Calculated properties

formula	symmetry	functional	remark	Pugh's ductility index (B/G)	speed of sound (longitudinal) [km s⁻¹]	speed of sound (transverse waves) [km s⁻¹]	Debye velocity [km s⁻¹]	T_Debye [K]	minimum lattice thermal conductivity [W/mK]
Pt5SiSb	P4/mmm	DFT (r2SCAN)	metallic, and in good metals electrons carry most of the heat	8.26	3.84	1.24	1.41	166	0.55
GdBiO4	P2_1/c	DFT (r2SCAN)	-	2.20	4.89	2.60	2.91	361	0.98
TaMoGaC	P-3m1	DFT (r2SCAN)	metallic, and in good metals electrons carry most of the heat	1.92	5.69	3.16	3.52	438	1.2
Sc3Pd4Ag	R-3m	DFT (r2SCAN)	metallic, and in good metals electrons carry most of the heat	5.00	4.41	1.75	1.99	229	0.66